DFT results

With r2SCAN+rVV10, we obtain for the reaction Ge2H6(g) → Ge2H5* + H* (dissociative adsorption) at two bonded surface atoms (bare Si and bare Si) on H-terminated Si(110) except at the reaction site (surface cell area 1.25 nm²) (remark: this method missed its lab check on barriers; other bonds change too; the product isn't quite the equation's) an activation energy for the back reaction of 1.19 eV.
Calculations on the etch step (*O)TiF3 + HF(g) + H2O(g) → *OH + H2O(g) + TiF4(g) (HF breaking the last Ti-O back bond, with H2O as the proton's relay; once the site has reacted with 2 HF; Ti in place of the reacting Si atom; the site also has a dative bond to *OH) on SiO2(101) surface in the α-cristobalite phase with a silanol number of 4.9 OH/nm² (single silanols) (1.63 nm² supercell) with RPBE//r2SCAN+rVV10 (remark: r2SCAN+rVV10 missed its lab check on barriers; a higher saddle may lie on the way; the saddle covers only a later part of the step; the saddle covers only part of the step) yield a backward barrier from the surface-bound products of 1.20 eV.
Calculations on non-defect O atom near the interface of a-In3GaZn2O8 with an a-HfO2 overlayer (1.6 Å into the amorphous In3GaZn2O8 from interface 2, total charge +1, reaction: O-H → H on another O, sought towards the channel's middle) with r²SCAN (remark: one path at one site in one model; the end is hardly a minimum; the products have a lower arrangement; not checked against measurements) yield a barrier height for the reverse reaction of 0.00 eV.
With HISS, we obtain for Si dangling bond with two Si and one O back bonds near the interface of Si(001) with a HfO2/SiO2 stack (0.5 Å into the Si from interface 4, the lower (001) face of Si against SiO2, total charge +1, reaction: Si-H → bare Si + H in a nearby bond) (remark: one path at one site in one model; the same calculation in HSE06 missed its lab check) a barrier height for the reverse reaction of 1.04 eV.
With r2SCAN+rVV10, we obtain for the etch step (*N)2(*NH)SiF + H2O(g) → (*N)(*NH)SiF(OH) + *NH (H2O breaking the Si-N back bond (to *N)) on β-Si3N4(0001) with 6.0 × 10¹⁴ OH/cm² and 6.0 × 10¹⁴ NH/cm² (1.50 nm² supercell) (remark: this method missed its lab check on barriers; a higher saddle may lie on the way; the saddle covers only a later part of the step; the saddle covers only part of the step; the saddle may be that of another motion; the surface is metastable, as it has a lower form) an energy barrier for the reverse reaction of 0.83 eV.
Calculations on a Si dangling bond (backed by two Si and one Ge, a model of the Pb1 centre) near the interface of SiO2 on Si0.75Ge0.25(001) pseudomorphic to Si (1.0 Å into the Si0.75Ge0.25 from interface 1, total charge 0, reaction: Si• + HF → Si-F + H) with RPBE (remark: one path at one site in one model; a route with other bond changes is lower; an end point may not be fully relaxed; more than one step, with one saddle converged; not checked against measurements) yield a barrier height for the reverse reaction of 1.03 eV.
With RPBE//r2SCAN+rVV10, we obtain for the reaction SiH2CH3* + H* → SiH2* + CH4(g) (elimination from an adsorbed fragment; the group's CH3 leaves with the other site's H) at two bonded surface atoms (Ge-SiH2CH3 and Ge-H) on otherwise H-passivated Si(110) surface (1.25 nm² surface cell) (remark: not checked against measurements; the path's product lies well above the lowest) a backward activation energy from the adsorbed product complex of 1.10 eV.
Calculations on vacant O site near the boundary between non-crystalline HfO2 and non-crystalline InGaZn4O7 (0.9 Å into the amorphous InGaZn4O7 from interface 2, total charge +2, reaction: H in the O vacancy + H on a nearby anion → the vacancy + H2) with HSE (remark: one path at one site in one model; the H2 is bound to the site; an end point may not be fully relaxed; the end is hardly a minimum; more than one step, with one saddle converged; not checked against measurements) yield a barrier height for the reverse reaction of 0.02 eV.
Calculations on a Si dangling bond (backed by two C and one N) near the interface of nitrided SiO2 on 4H-SiC(11-20) (0.6 Å into the 4H-SiC from interface 1, total charge 0, reaction: Si-F + H2O → Si-OH + HF) with HISS (remark: one path at one site in one model; an end point may not be fully relaxed; more than one step, with one saddle converged; not checked against measurements) yield a barrier height for the reverse reaction of 0.45 eV.
With ωB97M-V//r2SCAN+rVV10, we obtain for the ligand transfer F* + Hacac → acac* + HF, which hands acac to a top Zr atom (originally bonded to 5 F and 3 O) on fluorinated monoclinic ZrO2(-111), with 18.0 F per nm² (1.33 nm² cell) (remark: r2SCAN+rVV10 missed its lab check on barriers; other bonds change too; the barrier may be largely the molecule's release from another site; the starting site has a lower form; the surface is metastable, as it has a lower form) a backward barrier from the adsorbed product state of 0.62 eV and an overall activation barrier including product desorption (maximum energy increase from any state to a subsequent one) of 1.02 eV.